[revPBE+D3(BJ)] ordered Ge0.5Si0.5O2 (#4), +0.8% biaxial strain in the (001) plane (remark: doubtful): directionally averaged hole effective mass (harmonic mean) = 2.801 m0
[PBE] 2H-silicon carbide (#186), +0.75% shear strain between [1-100] and [0001]: directionally averaged hole effective mass (harmonic mean) = 0.709 m0, strain energy Es = 0.280 meV atom⁻¹, τ_shear = 1.137 GPa; vs measured: unstrained SiC (α, P63mc): hole mass 1 m_e (weighted average)
[PBE+D3(BJ)] Li2PNbS6 (#146), +1% uniaxial strain along [1-100] (remark: doubtful): directionally averaged hole effective mass (harmonic mean) = 1.387 m0
[r2SCAN] InScYN3 (#156): directionally averaged hole effective mass (harmonic mean) = 0.617 m0, GH = 109.8 GPa, E_Hill = 275.3 GPa, elastic modulus C11 = 361.7 GPa, elastic modulus C12 = 111.5 GPa
[GLLB-SC] ZrHf2S6, sheet: directionally averaged hole effective mass (harmonic mean) = 0.299 m0
[LAK] SnGe3Se4 (Pm): directionally averaged hole effective mass (harmonic mean) = 0.352 m0
[PBEsol] ordered Cd0.2Mg0.8O (#8) (remark: doubtful): directionally averaged hole effective mass (harmonic mean) = 2.268 m0
[LDA] Zn2MgO3 (#156), -0.75% biaxial strain in the (10-10) plane: directionally averaged hole effective mass (harmonic mean) = 0.800 m0
[PBEsol] CaSrSn2O6 (Amm2) (remark: doubtful): directionally averaged hole effective mass (harmonic mean) = 1.497 m0
[PBEsol] ordered ZnS0.5Te0.5 (#160), -1.6% biaxial strain in the (0001) plane (remark: doubtful: the gap is so narrow that the bands may be inverted): directionally averaged hole effective mass (harmonic mean) = 0.178 m0
[r2SCAN] Ga3SbN4 (#8), on the lattice of Ga3AlN4: directionally averaged hole effective mass (harmonic mean) = 0.982 m0
[rev-vdW-DF2] AlB3N2P2 (#187): directionally averaged hole effective mass (harmonic mean) = 0.211 m0
[AM05] cubic zinc telluride: directionally averaged hole effective mass (harmonic mean) = 0.187 m0; vs measured: hole mass 0.6 m_e (zinc blende, single value)
[PBE+D3(BJ)] LiBiO2 (R-3m): directionally averaged hole effective mass (harmonic mean) = 1.081 m0
[LDA] Mo2S2SeTe (P3m1), -2.4% biaxial strain in the (0001) plane: directionally averaged hole effective mass (harmonic mean) = 0.687 m0, strain energy Es = 18.26 meV atom⁻¹, mean in-plane stress σ∥ (positive = tensile) = -6.521 GPa
[PBE] Ba3Si6N2O12 (#147), +2% uniaxial strain along [1-100] (remark: doubtful): directionally averaged hole effective mass (harmonic mean) = 1.880 m0